Calculated properties

| Crystal | Symmetry | System | Theory | Result |
|---|---|---|---|---|
| La₄Te₃S | R3̄m, #166 | (112̄0) facet, 4.4 Å thin film | r2SCAN | average nearest-neighbor distance 2.990 Å; separation of the film's two opposite outermost atomic planes 3.212 Å; shortest interatomic contact 2.771 Å |
| Al₂Y₆C | Fm3̄m, #225 | (111) facet, 5.5 Å thin film | r2SCAN | average nearest-neighbor distance 2.589 Å; separation of the film's two opposite outermost atomic planes 2.878 Å; shortest interatomic contact 2.410 Å |
| Al₃CuNb₂ | P6₃/mmc, #194 | (101̄0) facet, 13.3 Å thin film | r2SCAN | average nearest-neighbor distance 2.604 Å; separation of the film's two opposite outermost atomic planes 12.23 Å; shortest interatomic contact 2.428 Å |
| LaMgSi₂ | I4₁/amd, #141 | (110) facet, 4.5 Å thin film | r2SCAN | average nearest-neighbor distance 2.621 Å; separation of the film's two opposite outermost atomic planes 3.019 Å; shortest interatomic contact 2.291 Å |
| ZnRhRuTi | - | (110)-oriented film, around 9 angstroms thick, outermost rhodium swapped out for cobalt | PBEsol | average nearest-neighbor distance 2.483 Å; vertical height h between the lowest and highest atoms 6.580 Å; dNN between a substituted site and the rest of the film 2.374 Å |
| AlGaSc₄N₂ | P6̄m2, #187 | (112̄0) facet, 6.4 Å thin film | r2SCAN | average nearest-neighbor distance 2.251 Å; separation of the film's two opposite outermost atomic planes 4.767 Å; shortest interatomic contact 2.048 Å |
| FeCo2Ni2 | R3m | (11-20) surface, 6.1 Å film | r2SCAN | average nearest-neighbor distance 2.356 Å; separation of the film's two opposite outermost atomic planes 5.161 Å; shortest interatomic contact 2.298 Å |
| Pt₅Ti | Cmmm, #65 | (100) facet, 9.7 Å thin film | r2SCAN | average nearest-neighbor distance 2.667 Å; separation of the film's two opposite outermost atomic planes 7.664 Å; shortest interatomic contact 2.603 Å |